First-principles data

* CoRh3Ag2Cu2 [P1]: LDA (remark: doubtful: it includes the strain energy of another functional's geometry) heat of formation 0.23 eV per atom
* antifluorite diberyllium boride(111) surface [Fm3̄m], 15.8 Å thin film: RPBE (remark: doubtful: it includes the strain energy of another functional's geometry) surface formation energy 2.21 J m⁻²
* ScGe2SbTe5 [P3m1]: rVV10 lattice parameter along the a axis 4.282 angstrom, lattice parameter c 17.29 angstrom
* B₂PN [Cm]: PBEsol static ε_r 9.2
* WGeSi [I4mm], (100) surface, 8.2 Å film: WC (remark: doubtful: it includes the strain energy of another functional's geometry) surface formation energy 2.53 J m⁻²
* BaGeO3 [P212121], (001) surface, 19.3 Å film: LAK calculated band gap E_g 4.04 eV
* orthorhombic palladium monosilicide(010) surface, 6.9 Å thin film: PBEsol mean density of states in a window of roughly ±0.2 eV centred on E_F 0.407 states/eV per atom
* paraelectric antimony sulfoiodide [Pnma], Se dopant on an I site, on 1 of 8 sublattice sites: r2SCAN+D3(BJ) lattice parameter along the a axis 8.631 angstrom, unit-cell edge length b 4.062 angstrom, lattice parameter c 10.18 angstrom, mean distance between the dopant and its 2 nearest neighbours 2.765 angstrom, relative change in volume per atom -1.251 %
* SnSi₅(112̄0) surface [P3m1], H-terminated 6.0 Å slab: PBEsol surface energy γ relative to the bulk crystal and gas-phase H₂ 0.124 J m⁻²
* ZrAsBr [P3m1], sheet, layer number N = 1: vdW-DF-cx calculated band gap E_g 1.70 eV
* ordered GeSe₁.₅S₀.₅ [C2]: PW91 m_e* 0.55 m0
* Al₆Ni₅Pd(001) surface [C2/m], 6.1 Å thin film: PBEsol surface formation energy 1.83 J m⁻²
* SnTiSe₄ [P2/m], Bi dopant on a Sn site, on 1 of 4 sublattice sites: rev-vdW-DF2 mean density of states in a window of roughly ±0.4 eV centred on E_F 0.356 states/eV per atom
* SnPbSeTe [R3m], In dopant on a Sn site, on 1 of 7 sublattice sites: PBE lattice parameter along the a axis 4.461 angstrom, lattice parameter c 21.95 angstrom, mean distance between the dopant and its 6 nearest neighbours 3.166 angstrom
* SnMnSb₂O₈ [C2/m]: PBE volumetric mass density 5.149 g/cm^3, mean distance to the closest neighbouring atom 1.935 angstrom, lattice parameter along the a axis 8.903 angstrom, unit-cell edge length b 5.879 angstrom, lattice parameter c 6.721 angstrom, β angle of the conventional unit cell 91.78 deg
* NbTiC₂(112̄0) surface [R3̄m], 9.3 Å thin film: LDA mean density of states in a window of roughly ±0.2 eV centred on E_F 0.360 states/eV per atom
* AlGa₂As₃(112̄0) surface [P3m1], 8.0 Å thin film: PBEsol valence band maximum below the vacuum level 5.13 eV
* AlNbTiC(112̄0) surface [P3̄m1], 4.6 Å thin film: PBEsol mean distance to the closest neighbouring atom 2.228 angstrom, film thickness (nucleus to nucleus) 2.996 angstrom, minimum distance between any two atoms 2.013 angstrom
* wurtzite aluminum phosphide, neutral Al-on-P antisite defect, supercell of 36 atoms: PBEsol average outward displacement of the defect's nearest neighbors 0.164 angstrom, greatest distance moved by any host atom 0.203 angstrom
* WTaSSe₃ [P3m1], neutral Ta monovacancy, vs. pure elements, 24 atoms/cell: PBE+D3(BJ) E_form 4.53 eV
* Ge₂SbGaTe₅ [P3m1], Si dopant on a Sb site, on 1 of 4 sublattice sites: r2SCAN+rVV10 mean density of states in a window of roughly ±0.4 eV centred on E_F 0.304 states/eV per atom
* L21 FeCo₂Si, neutral Fe monovacancy, supercell of 32 atoms: PBEsol total spin moment per cell 37.71 μ_B, maximum local spin moment 2.762 μ_B
* Sc₅YN₆ [P3̄m1]: PET-MAD-S 1.6 (machine-learned potential) K_0 184 GPa
* diamond cubic Si [Fd-3m], (110) surface, 11.5 Å film, hydrogen-capped: PBEsol valence band maximum below the vacuum level 4.64 eV